{"compound": "LiSbN2", "space_group": "No. 166", "method": "diffusion Monte Carlo on cohesion (with LDA's fixed nodes, against r²SCAN)", "change in cohesive energy on going from DFT to diffusion QMC [eV per atom]": 0.12}
{"compound": "AlRbSiTe4", "space_group": "No. 23", "method": "diffusion Monte Carlo on cohesion (with LDA's fixed nodes, against r²SCAN)", "change in cohesive energy on going from DFT to diffusion QMC [eV per atom]": 0.13}
{"compound": "MgB3N3Se", "space_group": "P-3", "method": "diffusion Monte Carlo on cohesion (with LDA's fixed nodes, against r²SCAN)", "change in cohesive energy on going from DFT to diffusion QMC [eV per atom]": -0.07}
{"compound": "LiBC", "space_group": "No. 194", "method": "diffusion Monte Carlo on cohesion (with LDA's fixed nodes, against r²SCAN)", "change in cohesive energy on going from DFT to diffusion QMC [eV per atom]": -0.05}
{"compound": "chalcopyrite BeSiN2", "method": "diffusion Monte Carlo on cohesion (with LDA's fixed nodes, against r²SCAN)", "change in cohesive energy on going from DFT to diffusion QMC [eV per atom]": -0.08}
{"compound": "NiAs-type MgS", "space_group": "No. 194", "method": "diffusion Monte Carlo on cohesion (with LDA's fixed nodes, against r²SCAN)", "change in cohesive energy on going from DFT to diffusion QMC [eV per atom]": -0.08}
{"compound": "low-temperature Li3AsO4", "method": "diffusion Monte Carlo on cohesion (with LDA's fixed nodes, against r²SCAN)", "change in cohesive energy on going from DFT to diffusion QMC [eV per atom]": 0.05}
{"compound": "RbCl4F5", "space_group": "No. 87", "method": "diffusion Monte Carlo on cohesion (with LDA's fixed nodes, against r²SCAN)", "change in cohesive energy on going from DFT to diffusion QMC [eV per atom]": -0.11}
{"compound": "Al2CO", "space_group": "No. 33", "method": "diffusion Monte Carlo on cohesion (with LDA's fixed nodes, against r²SCAN)", "change in cohesive energy on going from DFT to diffusion QMC [eV per atom]": 0.00}
{"compound": "KClF4", "space_group": "No. 140", "method": "diffusion Monte Carlo on cohesion (with LDA's fixed nodes, against r²SCAN)", "change in cohesive energy on going from DFT to diffusion QMC [eV per atom]": -0.21}
{"compound": "AlPO4", "space_group": "I-4", "method": "diffusion Monte Carlo on cohesion (with LDA's fixed nodes, against r²SCAN)", "change in cohesive energy on going from DFT to diffusion QMC [eV per atom]": -0.01}
{"compound": "BaCs4I6", "space_group": "No. 167", "method": "diffusion Monte Carlo on cohesion (with LDA's fixed nodes, against r²SCAN)", "change in cohesive energy on going from DFT to diffusion QMC [eV per atom]": 0.15}
{"compound": "Be13C5N2", "space_group": "No. 119", "method": "diffusion Monte Carlo on cohesion (with LDA's fixed nodes, against r²SCAN)", "change in cohesive energy on going from DFT to diffusion QMC [eV per atom]": -0.30}
{"compound": "Mg2SrSb2", "space_group": "No. 164", "method": "diffusion Monte Carlo on cohesion (with LDA's fixed nodes, against r²SCAN)", "change in cohesive energy on going from DFT to diffusion QMC [eV per atom]": -0.11}
{"compound": "chalcopyrite BeSiAs2", "space_group": "No. 122", "method": "diffusion Monte Carlo on cohesion (with LDA's fixed nodes, against r²SCAN+rVV10)", "change in cohesive energy on going from DFT to diffusion QMC [eV per atom]": -0.24}
{"compound": "Y11Sb5O28", "space_group": "No. 6", "method": "diffusion Monte Carlo on cohesion (with LDA's fixed nodes, against r²SCAN)", "change in cohesive energy on going from DFT to diffusion QMC [eV per atom]": 0.07}